Computed values

## Nb3VC4 (space group Pm-3m)
GGA-PBEsol results
density of states within about 0.2 eV of the Fermi level: 0.446 states/eV per atom
shear modulus (Hill average): 222.8 GPa
Young's modulus (Hill average): 541.8 GPa
elastic constant C11: 722.5 GPa
elastic constant C12: 115.6 GPa
elastic constant C44: 180.8 GPa

## SrAg4AsBi (space group R3m)
SevenNet-0 (machine-learned potential) results
lowest optical phonon at the zone centre (negative if imaginary): 29.90 cm⁻¹

## Al3GaO6 (space group R-3), ordered, space group R-3, 12% unlike pairs
GGA-PBEsol results
volume: 8.9 Å³ per atom

## SnGeRhVTe6, sheet, +2.4% biaxial strain in its plane
GGA-PBE results
net moment: 0.20 μB per atom

## LaBiAl2O6 (space group P42/mcm)
r²SCAN results
energy of formation: -2.98 eV per atom

## TaLi2SbO6 (space group R-3)
GGA-PBEsol results
theoretical band gap: 3.23 eV

## Zr3S2Se4 (space group P-3m1), in the Pt3S2Se4 lattice
PBE+D3(BJ) results
mean distance to the nearest neighbour: 2.535 Å
mean distance from the Zr site to its 6 nearest neighbours: 2.552 Å

## Ba2TiSnO6 (space group P4/mmm), +2% uniaxial strain along [100]
GGA-PBEsol results
volume: 13.5 Å³ per atom

## GeBi2Se2Te2 (space group R3m)
r²SCAN results
remark: doubtful: it includes the strain energy of another functional's geometry
energy of formation: -0.25 eV per atom

## PtS (platinum(II) sulfide) (space group P42/mmc), biaxial ε_∥ = +1%, (001) plane
GGA-PBEsol results
remark: doubtful
theoretical smallest direct gap: 0.476 eV
observed: unstrained PtS (P42/mmc): band gap 0.64 eV (thermal gap)

## AlGa2As3 (space group I-4m2)
PET-MAD-S 1.6+D3(BJ) (machine-learned potential) results
volume: 22.5 Å³ per atom

## AlGa2InP4 (space group Pm), biaxial ε_∥ = +1%, (010) plane
GGA-PBEsol results
volume: 22.0 Å³ per atom